Simulation summary

GGA-PBEsol run on PaAl3 (Pm-3m), compare: structure finished: volume in PBEsol = 19.45 Å³ per atom, formation energy in PBEsol = -0.219 eV per atom
GGA-PBEsol run on Fe4BP2 (I4/mcm), compare: mixture finished: volume in PBEsol = 10.11 Å³ per atom, formation energy in PBEsol = -0.454 eV per atom, largest moment on an atom in PBEsol = 1.00 μB
GGA-PBEsol run on InSnI4 (P1), compare: mixture finished: volume in PBEsol = 43.83 Å³ per atom, formation energy in PBEsol = -0.430 eV per atom
GGA-PBEsol run on Na2Si(PO4)2 (P-3), compare: mixture finished: volume in PBEsol = 11.86 Å³ per atom, formation energy in PBEsol = -2.396 eV per atom